DFT results

According to r2SCAN+U, the calcium iron fluoride CaFeF5 (space group C2/c) has a maximum atomic magnetic moment μ_max of 4.05 μ_B, a magnetic polarization J of 0.00 T and a FM stabilisation energy against the most favourable competing order of -37 meV per magnetic atom.
At the r2SCAN level, LiCoO2 (lithium cobaltate) (space group I-42d) shows a maximum atomic magnetic moment μ_max of 2.61 μ_B and a magnetic polarization J of 0.00 T.
At the HSE06+D3 level, the cesium vanadium iodide CsVI3 (space group P63/mmc) shows a maximum atomic magnetic moment μ_max of 2.63 μ_B, a magnetic polarization J of 0.00 T and a FM stabilisation energy against the most favourable competing order of -87 meV per magnetic atom. Experiment gives CsVI3 (P63/mmc) an ordered moment of 1.6 μB (CsNiCl3 type, for V, extrapolated to 0 K).
At the PBE level, Li7CuO3(O2)4 (space group Cm) shows a maximum atomic magnetic moment μ_max of 0.37 μ_B, a magnetic polarization J of 0.02 T, a magnitude of the spin polarisation of the Fermi-level density of states of 26 % and a FM stabilisation energy against the most favourable competing order of 1 meV per magnetic atom.
According to r2SCAN, CeCrO2N (space group Pnma) has a maximum atomic magnetic moment μ_max of 2.18 μ_B, a magnetic polarization J of 0.00 T and a FM stabilisation energy against the most favourable competing order of -36 meV per magnetic atom.
According to r2SCAN, calcite-type ferric borate (space group R-3c) has a maximum atomic magnetic moment μ_max of 3.94 μ_B, a magnetic polarization J of 0.00 T and a FM stabilisation energy against the most favourable competing order of -165 meV per magnetic atom. In experiments on it, the ordered moment is 4.7 μB (for Fe, 77 K) and the saturation magnetisation is 0.011 T (calcite type, 300 K, weak ferromagnetic moment).
At the r2SCAN level, Na3Cd2IrO6 (space group C2/m) shows a maximum atomic magnetic moment μ_max of 0.86 μ_B, a magnetic polarization J of 0.00 T and a FM stabilisation energy against the most favourable competing order of -6 meV per magnetic atom.
According to r2SCAN, the lanthanum iron silicide LaFe2Si3 (space group Cmcm) has a maximum atomic magnetic moment μ_max of 1.67 μ_B, a magnetic polarization J of 0.00 T, a magnitude of the spin polarisation of the Fermi-level density of states of 0.0 % and a FM stabilisation energy against the most favourable competing order of -9 meV per magnetic atom.
At the r2SCAN+U level, Ba3TiTc2O9 (space group Amm2) shows a maximum atomic magnetic moment μ_max of 1.49 μ_B, a magnetic polarization J of 0.00 T and a FM stabilisation energy against the most favourable competing order of -391 meV per magnetic atom.
At the r2SCAN+rVV10 level, FePS4 (space group C2/m) shows a maximum atomic magnetic moment μ_max of 3.62 μ_B, a magnetic polarization J of 0.00 T and a FM stabilisation energy against the most favourable competing order of -160 meV per magnetic atom.
According to r2SCAN+U, the cesium molybdenum fluoride CsMo2F7 (space group P4/mmm) has a maximum atomic magnetic moment μ_max of 1.68 μ_B, a magnetic polarization J of 0.00 T and a FM stabilisation energy against the most favourable competing order of -68 meV per magnetic atom.
At the r2SCAN+U level, Fe5(OH)2F8 (space group Cm) (remark: the magnetic order is undecided) shows a maximum atomic magnetic moment μ_max of 3.50 μ_B, a magnetic polarization J of 0.00 T and a FM stabilisation energy against the most favourable competing order of -11 meV per magnetic atom.